Task: estimate the r2SCAN result for TiIn (space group P4/mmm).
Answer: DOS near EF (about ±0.2 eV) 0.710 states/eV per atom, average Fermi velocity 4.022 10⁵ m/s, GH 62.19 GPa, Hill-averaged Young's modulus 156.1 GPa, single-crystal elastic constant C11 188.0 GPa and single-crystal elastic constant C12 59.90 GPa

Q: What does PET-OMat-S (machine-learned potential) give for NbPtSe2Te2 (space group P2/m) (remark: doubtful: it includes the strain energy of another functional's geometry)?
A: The ΔHf is -0.38 eV atom⁻¹.

Q: What does PBEsol give for AuTe2I (space group Pmma)?
A: The ΔHf is -0.18 eV atom⁻¹.

Task: estimate the PBEsol+D3(BJ) result for Au3Ag4In5 (space group Cm).
Answer: DOS near EF (about ±0.4 eV) 0.291 states/eV per atom

Q: What does PBE give for PbRu3O8 (space group C2/m) (-1% axial strain in the [001] direction)?
A: The V/N is 11.9 Å3/atom.

Q: What does PW91 give for Hg4Zn4S7Se (space group P3m1) (-1.5% axial strain in the [0001] direction) (remark: doubtful: it includes the strain energy of another functional's geometry)?
A: The energy relative to the unstrained structure is 1.306 meV/atom.

Q: What does PBEsol give for Ni2PtCuAl2 (space group P-4m2) (5 GPa)?
A: The lattice parameter along the a axis is 4.058 Å, the unit-cell parameter c is 5.280 Å, the crystallographic density Dx is 8.210 g/cc, the mean distance to the closest neighbouring atom is 2.384 Å, the d_min(Pt–first shell) is 2.449 Å and the first-shell Pt bond distance (max.) is 2.640 Å.

Task: estimate the HSE06@PBE result for germanium oxide (GeO2) (space group C2221).
Answer: computed bandgap 5.36 eV
Experimentally, GeO2 (rutile, P42/mnm) has a band gap of 4.68 eV.

Task: estimate the optB88-vdW result for Ni3In2Bi2 (space group C2/m) ((100) plane strained biaxially by +3%).
Answer: DOS near EF (about ±0.2 eV) 0.625 states/eV per atom

Task: estimate the PBE result for 4H-germanium (space group P63/mmc) ((0001) plane strained biaxially by +2.25%).
Answer: lowest zone-centre optic mode frequency (negative when imaginary) 45.01 cm⁻¹

Q: What does LAK give for a two-dimensional crystal of molybdenum(IV) selenide (MoSe2)?
A: The lowest zone-centre optic mode frequency (negative when imaginary) is 164.2 cm⁻¹.

Task: estimate the LDA result for Sc2Ge2Te5 (space group P-3m1).
Answer: mh* (harmonic average over directions) 0.798 mₑ

Task: estimate the PBE result for stannic selenide (SnSe2) (space group P42/nmc) (same cell size and shape as ZrSe2).
Answer: DOS near EF (about ±0.2 eV) 0.443 states/eV per atom

Task: estimate the LDA result for AlVAs2I2 (space group Cm) (remark: doubtful: it includes the strain energy of another functional's geometry).
Answer: ΔHf -0.33 eV atom⁻¹

Q: What does PBEsol give for a two-dimensional crystal of Zr2Sn2SSe7?
A: The lattice parameter along the a axis is 7.390 Å, the unit cell dimension b is 13.27 Å, the mean distance to the closest neighbouring atom is 2.632 Å and the thickness d from the bottommost to the topmost atom is 3.252 Å.

Task: estimate the SevenNet-l3i5 (machine-learned potential) result for cobalt monoaluminide (CoAl) (space group Pnma).
Answer: V/N 12.2 Å3/atom

Task: estimate the HSE06 result for SnSi5 (space group P3m1) ((0001) plane strained biaxially by +2.4%).
Answer: computed bandgap 0.81 eV

Q: What does PBEsol give for 15R-carborundum ((0001) plane strained biaxially by -0.75%)?
A: The average electron effective mass is 0.35 mₑ.
Measurements on unstrained SiC (15R, R3m) find an electron mass of 1 m_e.

Task: estimate the optB88-vdW result for vacancy-ordered double perovskite Cs2SnCl6 (space group Fm-3m) (on the lattice of Tl2SnCl6).
Answer: average electron effective mass 0.41 mₑ

Task: estimate the PBE result for HfGeZr2O8 (space group P1).
Answer: first-shell Ge bond distance (max.) 1.940 Å

Task: estimate the PBE+D3 result for RbK5Cl6 (space group C2/m) ((100) plane strained biaxially by +0.75%).
Answer: V/N 34.0 Å3/atom

Q: What does HSE06 give for a sheet of Zr4SSe7?
A: The computed bandgap is 1.22 eV.

Q: What does PBEsol give for NbNO (space group I41md) ((001) plane strained biaxially by +1.5%)?
A: The strain component in the direction normal to (001) is -2.062 %.

Q: What does PET-OMat-S (machine-learned potential) give for Fe2NiSn (space group Ama2)?
A: The ΔHf is -0.02 eV atom⁻¹.